First-principles data

transition-state theory on optB88-vdW//r2SCAN+rVV10 run on amorphous HfO2 surface with an OH density of 6.7 nm⁻², HfCl4 adsorbed on a full inhibitor layer of butyltrihydroxysilane (bound by Si(nBu)(OH)3 + OH* → SiC4H11O3* + H2O; 4.2 per nm²), 1.19 nm² surface unit cell (remark: not checked against measurements; one patch of a glass that a learned potential made; the reference layer relaxed to a lower form; with estimated vibrations) finished: activation energy of non-dissociative desorption at 250 °C (Arrhenius) = 0.58 eV, log10 of the rate constant for non-dissociative desorption in s⁻¹ at 150 °C = 9.5, log10 of the rate constant for non-dissociative desorption in s⁻¹ at 250 °C = 10.8, log10 of the rate constant for non-dissociative desorption in s⁻¹ at 350 °C = 11.7
rev-vdW-DF2//r2SCAN+rVV10 run on bare TiN(100), reaction [C6H6N]* + ZrCl4 → Cl* + [C6H6N]ZrCl3 at a full inhibitor layer of aniline (bound by aniline → C6H6N* + ½ H2; 4.5 per nm²), 1.78 nm² cell (remark: not checked against measurements) finished: ΔEr for non-interacting reactants going to non-interacting products = 0.76 eV
r2SCAN+rVV10 run on SiO2 (amorphous, 4.1 surface F per nm²), bis(cyclopentadienyl)ruthenium adsorbed, 1.45 nm² surface unit cell (remark: one patch of a glass that a learned potential made; the slab has a lower form) finished: nearest-neighbour distance from the molecule's H to surface Si = 2.98 angstrom, total Bader charge of the adsorbed molecule = 0.03 e